First-principles data

hydroxylated m-HfO2(-111) with 2.3 terminal and 2.3 bridging OH groups per nm², reaction O-AlMeCl* + H2O → O-AlCl(OH)* + CH4 (co-reactant's ligand exchange; following O-H* + AlMe2Cl → O-AlMeCl* + CH4; the grafted Al is bonded to one O and one OH of the surface), 1.31 nm² simulation cell by r2SCAN+rVV10 → ZPE(TS) − ZPE(adsorbed state) -0.13 eV, ZPE(TS) − ZPE(separated reactants) -0.01 eV, zero-point vibrational contribution to ΔE_ads in the pre-reaction state 0.12 eV, zero-point energy correction to the reaction energy from the separated reactants to the separated products 0.04 eV
LaF3(0001) surface, ligand transfer F* + AlCl3 → Cl* + AlFCl2, which hands Cl to a top La atom (originally bonded to 9 F), in-plane supercell area: 1.33 nm2 by r2SCAN+rVV10 → ΔE_ZPE for the barrier measured from the adsorbed state 0.00 eV, ΔZPE of the transition state relative to the separated reactants 0.04 eV, change in zero-point energy on adsorption, before reaction 0.04 eV, zero-point energy correction to the reaction energy, from separated reactants to separated products 0.01 eV
unpassivated Ge(100) p(2×2) surface with buckled dimers, reaction ZnEt* → Zn* + Et* (further dissociation; following ZnEt2 → ZnEt* + Et*; the grafted Zn is bonded to one Ge of the surface), 1.28 nm² simulation cell by r2SCAN+rVV10 → zero-point energy correction to the activation energy -0.02 eV, change in zero-point energy on reaction 0.02 eV
β-Si3N4(0001) with 6.0 NH2 and 6.0 NH per nm², reaction N-H* + SiH2Me2 → N-SiHMe2* + H2 (first ligand exchange), 1.50 nm² cell by r2SCAN+rVV10 → ZPE contribution to Ea (from the adsorbed state) -0.12 eV, ΔZPE (separated reactants → transition state) -0.09 eV, ΔZPE_ads (pre-reaction state) 0.04 eV, zero-point energy correction to the reaction energy (separated reactants to separated products) -0.19 eV
clean InAs(001)-(2×4)β2, reaction Zn(C2H5)2(g) → ZnC2H5* + C2H5* (dissociative adsorption) at the two atoms of one dimer (bare As and bare As), for a top dimer in a 2.96 nm² periodic cell by r2SCAN+rVV10 → ZPE(TS) − ZPE(adsorbed state) -0.03 eV, ZPE(TS) − ZPE(separated reactants) -0.03 eV, zero-point vibrational contribution to ΔE_ads in the pre-reaction state 0.00 eV, ZPE contribution to the overall reaction energy, from the separated reactants to the product 0.04 eV
adsorbate-free rutile GeO2(110), etch step SOCl2(g) → Cl (on 1 Ge) + SOCl (on 1 Ge and 1 O) (SOCl2 breaking its S-Cl bond), lateral cell size: 1.07 nm² by r2SCAN+rVV10 (remark: sensitive to the slab's thickness) → zero-point vibrational energy (ZPVE) correction to the barrier height from the adsorbed state -0.02 eV, ΔZPE (separated reactants → TS) 0.02 eV, vibrational zero-point correction to ΔE_ads of the unreacted molecule 0.04 eV, ZPE(product) − ZPE(separated reactants) 0.05 eV
hydroxylated α-Al2O3(0001), with 15.3 bridging OH per nm², reaction O-H* + SnCl4 → O-SnCl3* + HCl (first ligand exchange), 1.37 nm² cell by r2SCAN+rVV10 → ZPE contribution to Ea (from the adsorbed state) -0.11 eV, ΔZPE (separated reactants → transition state) -0.09 eV, ΔZPE_ads (pre-reaction state) 0.02 eV, zero-point energy correction to the reaction energy (separated reactants to separated products) -0.12 eV
fluorinated bixbyite In2O3(111), with 3.4 F per nm², ligand transfer F* + SnCl4 → Cl* + SnFCl3, which hands Cl to a top In atom (originally bonded to 3 O and 3 F), 1.78 nm² cell by r2SCAN+rVV10 (remark: the reagent may bind far more strongly at the surface's O) → ΔE_ZPE for the barrier measured from the adsorbed state -0.01 eV, change in zero-point energy on adsorption, before reaction 0.05 eV
clean InN(0001) with a 2×2 In-adatom reconstruction, reaction NH2N(CH3)2(g) → NH2* + N(CH3)2* (dissociative adsorption; NH2 goes to the In rest atom and N(CH3)2 to the In adatom) at an adatom and the nearest rest atom (bare In and bare In), 1.30 nm² simulation cell by r2SCAN+rVV10 (remark: its electronic state is in doubt; the surface has already gained unpaired spins) → ZPE(TS) − ZPE(adsorbed state) -0.11 eV, zero-point vibrational contribution to ΔE_ads in the pre-reaction state 0.08 eV
α-cristobalite SiO2(101) surface with 4.9 single silanol groups/nm², reaction La-O-H* + Sn(NMe2)4 → La-O-Sn(NMe2)3* + HNMe2 (next cycle's ligand exchange; following O-H* + LaCp3 → O-La(C5H5)2* + CpH and then O-La(C5H5)2* + H2O → O-La(C5H5)(OH)* + CpH and then O-La(C5H5)(OH)* + H2O → O-La(OH)2* + CpH; the grafted La is bonded to two O and two OH of the surface), computational cell spanning 1.63 nm^2 by r2SCAN+rVV10 (remark: the reference surface relaxed to a lower form; the starting fragment isn't quite the equation's) → ZPE contribution to Ea (from the adsorbed state) -0.08 eV, ΔZPE (separated reactants → transition state) -0.08 eV, ΔZPE_ads (pre-reaction state) 0.00 eV, zero-point energy correction to the reaction energy (separated reactants to separated products) -0.03 eV
CuCl(110) surface, ligand transfer Cl* + SiI(CH3)3 → I* + SiCl(CH3)3, which hands I to a top Cu atom (originally bonded to 3 Cl), in-plane supercell area: 1.60 nm2 by r2SCAN+rVV10 (remark: the whole slab distorted, so it may not be the real surface) → ΔE_ZPE for the barrier measured from the adsorbed state 0.00 eV, ΔZPE of the transition state relative to the separated reactants 0.02 eV, change in zero-point energy on adsorption, before reaction 0.02 eV, zero-point energy correction to the reaction energy, from separated reactants to separated products 0.00 eV
HfF4(100), ligand transfer F* + Ga(CH3)3 → CH3* + GaF(CH3)2, which hands CH3 to a top Hf atom (originally bonded to 6 F), 1.52 nm² cell by r2SCAN+rVV10 → ΔE_ZPE for the barrier measured from the adsorbed state -0.02 eV, ΔZPE of the transition state relative to the separated reactants 0.07 eV, change in zero-point energy on adsorption, before reaction 0.09 eV, zero-point energy correction to the reaction energy, from separated reactants to separated products -0.02 eV
bare MgO(100), etch step NF3(g) → F (on 1 Mg) + NF2 (on 3 Mg and 1 O), with the surface's O-Mg and Mg-O parted (NF3 breaking its N-F bond), 1.41 nm² cell by r2SCAN+rVV10 → zero-point vibrational energy (ZPVE) correction to the barrier height from the adsorbed state -0.06 eV, ΔZPE (separated reactants → TS) -0.03 eV, vibrational zero-point correction to ΔE_ads of the unreacted molecule 0.03 eV, ZPE(product) − ZPE(separated reactants) 0.01 eV
bare GaAs(111)A-(2×2), reaction H2S(g) → SH* + H* (dissociative adsorption; SH goes to the Ga atom and H to the As atom) at two bonded surface atoms (bare Ga and bare As), 1.66 nm² simulation cell by r2SCAN+rVV10 → ZPE(TS) − ZPE(adsorbed state) -0.09 eV, ZPE(TS) − ZPE(separated reactants) -0.02 eV, zero-point vibrational contribution to ΔE_ads in the pre-reaction state 0.07 eV, ZPE contribution to the overall reaction energy, from the separated reactants to the product 0.03 eV
Si0.5Ge0.5(100)(2×1) with two H per dimer (one on each atom), etch step H2O2(g) → H2O (near the surface, with no covalent bond to it) + O (on a further Si and a further Si), with the surface's Si-Si parted (the first reaction of H2O2 near the Si-Ge back bond of (*Ge)2(*GeH)SiH), near the site: one Ge that starts bonded to Si at 2.39, Si at 2.40, Si at 2.44 and Ge at 2.45 Å, 1.22 nm² cell by r2SCAN+rVV10 (remark: one random arrangement of the alloy) → zero-point vibrational energy (ZPVE) correction to the barrier height from the adsorbed state -0.05 eV, ΔZPE (separated reactants → TS) -0.02 eV, vibrational zero-point correction to ΔE_ads of the unreacted molecule 0.03 eV, ZPE(product) − ZPE(separated reactants) 0.03 eV
hydroxylated m-ZrO2(-111) surface with 4.5 nm⁻² of bridging OH, reaction O-Ti(NMe2)3* + H2O → O-Ti(NMe2)2(OH)* + HNMe2 (co-reactant's ligand exchange; following O-H* + Ti(NMe2)4 → O-Ti(NMe2)3* + HNMe2; the grafted Ti is bonded to two O of the surface), computational cell spanning 1.33 nm^2 by r2SCAN+rVV10 → ZPE contribution to Ea (from the adsorbed state) -0.11 eV, ΔZPE (separated reactants → transition state) 0.01 eV, ΔZPE_ads (pre-reaction state) 0.12 eV, zero-point energy correction to the reaction energy (separated reactants to separated products) 0.05 eV
otherwise Cl-covered Ge(001)-2×1, reaction Cl* + H* → HCl(g) (recombinative desorption) at the two atoms of one dimer (Ge-Cl and Sn-H), 2.56 nm² cell by r2SCAN+rVV10 → zero-point energy correction to the activation energy -0.08 eV, zero-point vibrational contribution to the energy of reaction to the separated products -0.04 eV
bare GaN(10-10) surface, reaction AlCl3(g) → AlCl2* + Cl* (dissociative adsorption; AlCl2 goes to the N atom and Cl to the Ga atom) at two top atoms that face each other across a trough (bare Ga and bare N), 1.32 nm² simulation cell by r2SCAN+rVV10 → ZPE(TS) − ZPE(adsorbed state) -0.01 eV, ZPE(TS) − ZPE(separated reactants) 0.03 eV, zero-point vibrational contribution to ΔE_ads in the pre-reaction state 0.04 eV, ZPE contribution to the overall reaction energy, from the separated reactants to the product 0.02 eV
bare β-Ga2O3(010), reaction NH3 → NH2* + H* (dissociative adsorption), 1.37 nm² cell by r2SCAN+rVV10 → ZPE(TS) − ZPE(adsorbed state) -0.06 eV, ZPE(TS) − ZPE(separated reactants) 0.08 eV, zero-point vibrational contribution to ΔE_ads in the pre-reaction state 0.14 eV, ZPE contribution to the overall reaction energy, from the separated reactants to the product 0.13 eV
bixbyite-structure Y2O3(111) surface hydroxylated with 3.1 bridge-bonded OH per nm², reaction O-H* + Ti(NMe2)4 → O-Ti(NMe2)3* + HNMe2 (first ligand exchange), 1.94 nm² simulation cell by r2SCAN+rVV10 (remark: other bonds change too) → ZPE(TS) − ZPE(adsorbed state) -0.08 eV, zero-point vibrational contribution to ΔE_ads in the pre-reaction state 0.00 eV